Simulation summary

At the r2SCAN level, Mg2HfO4 (space group Fd-3m) shows an electron density-of-states effective mass of 0.40 mₑ, a conduction-band effective DOS at 300 K of 6.4e+18 per cm³, an energy separation to the next conduction band of 1.36 eV, an effective mass of holes of 2.2 mₑ, a valence-band density-of-states effective mass of 8.4 mₑ and an effective density of states in the valence band at 300 K of 6.1e+20 per cm³.
According to r2SCAN, Ti3TaMn2 (space group P4/mmm) has a theoretical E_g (with SOC) of 0.00 eV.
According to r2SCAN+rVV10, Ga2Te5 (space group Cmc21) has an avg. Bader vol. (Ga) of 17.3 Å3 and an avg. Bader vol. (Te) of 38.4 Å3.
At the r2SCAN level, SrYAgS3 (space group Pnma) shows a formation enthalpy of -1.9 eV/atom.
According to r2SCAN, Mg2Cu2In (space group P4/mbm) has an interband part of Im ε(ω) at a photon energy of 0.5 eV of 109, an interband part of Im ε(ω) at a photon energy of 0.75 eV of 69, an interband part of Im ε(ω) at a photon energy of 1 eV of 52, an interband part of Im ε(ω) at a photon energy of 1.25 eV of 62, an interband part of Im ε(ω) at a photon energy of 1.5 eV of 42 and an interband part of Im ε(ω) at a photon energy of 2 eV of 16.
According to r2SCAN, Co2RuGa4 (space group I4/mmm) has a modulus of the ruthenium nuclear quadrupole coupling e²Qq/h of 10.4 MHz, a Ru NQR frequency ν_NQR (highest line) of 3.11 MHz, a V_zz(Ga) of 9.44 ×10²¹ V/m², a η_Q(Ga) of 0.59, a modulus of the gallium nuclear quadrupole coupling e²Qq/h of 39.0 MHz and a Ga NQR frequency ν_NQR (highest line) of 20.6 MHz.
According to r2SCAN, Mg3TiPd12 (space group P4/mmm) has an average partial charge on magnesium by Bader partitioning of 1.62 e, an average partial charge on titanium by Bader partitioning of 1.60 e and an average partial charge on palladium by Bader partitioning of -0.54 e.
At the r2SCAN + spin-orbit coupling level, Na3Y3HfS8 (space group R-3m) shows a split-off energy Δ_so of 0.13 eV, an energy separation of the spin-split valence bands of 0.00 meV, a valence-band linear Rashba/Dresselhaus spin-splitting coefficient of 0.00 eV Å, a conduction-band spin splitting Δ_c of 0.00 meV and a conduction-band spin-splitting coefficient α of 0.00 eV Å.
According to r2SCAN+rVV10, NaBa4Bi3O (space group I4/mcm) has an atomic volume of 36 Å³ per atom.
At the r2SCAN+U level, Yb3Fe5O12 (space group Ia-3d) shows a V_zz(O) of 2.69 ×10²¹ V/m², a η_Q(O) of 0.75, a modulus of the oxygen nuclear quadrupole coupling e²Qq/h of 1.67 MHz and an O NQR frequency ν_NQR (highest line) of 0.460 MHz.
At the r2SCAN level, Sc3Zr3RhTe2 (space group P-62m) shows an interband part of Im ε(ω) at a photon energy of 0.5 eV of 36, an interband part of Im ε(ω) at a photon energy of 0.75 eV of 40, an interband part of Im ε(ω) at a photon energy of 1 eV of 37, an interband part of Im ε(ω) at a photon energy of 1.25 eV of 34, an interband part of Im ε(ω) at a photon energy of 1.5 eV of 31 and an interband part of Im ε(ω) at a photon energy of 2 eV of 20.
At the r2SCAN level, Ca5Mg4 (space group C2/m) shows a smallest magnesium–magnesium separation d_min of 3.05 Å and a shortest Ca–Mg distance of 3.33 Å.